We ran PBEsol on the (11-20) surface plane of rhombohedral ScO (scandium monoxide) [R-3m, rhombohedral] (8.2 Å thick) and found that its work function is 2.8 eV.

When delafossite LaCuO2 [R-3m] is calculated with PBEsol, the lattice constant a is 3.824 Å and the lattice constant c is 16.78 Å. Experimentally, it has a = 3.833, c = 17.092 Å (delafossite).

We ran vdW-DF on the trigonal SrOs2O6(11-20) surface [P-31m, trigonal] (10.6 Å thick) (remark: doubtful: the gap is so narrow that the bands may be crossed or inverted) and found that its computed smallest direct gap is 0.130 eV.

We ran r²SCAN+rVV10 on a sheet of MnSbTe [P3m1] (3 layers) and found that its work function is 5.0 eV.